Computed values

monoclinic ZnGaInO4 (space group P2/m), complex of a gallium-site vacancy and interstitial hydrogen, Ga/Zn order: rows, net charge: -1, spin: 1/2, symmetry: ~C1
functional: PBEsol on HSE06 geometries
remark: this charge is never the stable one
total gallium spin population: -0.01 electrons
total hydrogen spin population: 0.00 electrons
total indium spin population: 0.00 electrons
total oxygen spin population: 0.91 electrons
total zinc spin population: 0.10 electrons

wurtzite GaN (space group P6_3mc), complex of a substitutional oxygen impurity at the nitrogen site and a gallium-site vacancy, net charge +1, electron spin 3/2, roughly Cs local symmetry
functional: PBEsol on HSE06 geometries
remark: a state with opposed spins is lower; the ground state is unsure
total gallium spin population: 0.01 electrons
total nitrogen spin population: 2.96 electrons
total oxygen spin population: 0.02 electrons